Within r²SCAN+rVV10, LaAgAuGa2 (#129) (with the lattice vectors of LaRhAuGa2) is found to have a density of states within about 0.2 eV of the Fermi level of 0.542 states/eV per atom.

KScRu2O6 (#123) (pressure: 12 GPa) was studied in LDA (VWN), where its density of states within about 0.2 eV of the Fermi level equals 0.537 states/eV per atom.

Within r²SCAN+SOC, Ba5AgZn4 (#123) is found to have a density of states within about 0.2 eV of the Fermi level of 0.885 states/eV per atom.

Within r²SCAN, TiNbCo3Al3 (#25) (with the lattice vectors of TiNbRu3Al3) is found to have a density of states within about 0.2 eV of the Fermi level of 0.664 states/eV per atom, a spin polarisation near the Fermi level of -7.58 % and a largest spin moment on one atom of 1.737 μB.

Within LDA, WC-type MoC (sheared by +3.6% between the [0001] and [11-20] axes) is found to have a density of states within about 0.2 eV of the Fermi level of 0.213 states/eV per atom, a mean Fermi velocity of 5.758 10⁵ m/s, an energy relative to the unstrained cell of 11.59 meV/atom and a shear stress of 10.23 GPa.

CoRuBr6 (#12) was studied in r²SCAN+rVV10, where its density of states within about 0.2 eV of the Fermi level equals 0.210 states/eV per atom, its spin polarisation near the Fermi level equals 26.66 % and its largest spin moment on one atom equals 2.520 μB.

Pd6AuCu (#123) (uniaxial [001] strain of +2.4%, laterally clamped) was studied in HSE06, where its density of states within about 0.2 eV of the Fermi level equals 0.776 states/eV per atom.

Nb2Ti3V4 (#164) was studied in PBEsol, where its density of states within about 0.2 eV of the Fermi level equals 1.283 states/eV per atom.